{"formula": "Ba2MgB2S6", "sg": "C2/m", "xc": "HISS+SOC", "calculated band gap [eV]": 3.24}